DFT results

formula, space group, functional, elastic stiffness constant C13 [GPa], elastic stiffness constant C33 [GPa], elastic stiffness constant C44 [GPa], Hill-averaged Poisson ratio, empirical Vickers hardness estimate [GPa], vL (polycrystal) [km s⁻¹]
AlGa2N3, I-4m2, PBEsol, 152.6, 273.0, 158.6, 0.263, 16.50, 8.076